- L12 Fe3Ge, substitutional Li impurity at the Ge site (LiGe), 1 in 8: r²SCAN+rVV10 energy of substitution 1.2 eV